Computed values

Task: estimate the HSE06 hybrid DFT result for In4NP2Sb (P3m1, #156).
Answer: calculated E_gap 0.00 eV

Q: What does HSE06 hybrid DFT give for Pb3Hg3SeTe5 (Pmm2, #25) (cell parameters taken from Cd3Hg3SeTe5)?
A: The calculated E_gap is 0.88 eV.

Q: What does TM give for NbTaMo4 (Cmmm)?
A: The mean density of states in a window of roughly ±0.2 eV centred on EF is 0.432 states/eV per atom.

Q: What does PET-OMat-S (machine-learned potential) give for Pt6ZnGa (Cmmm)?
A: The volume is 15.4 Å^3/atom.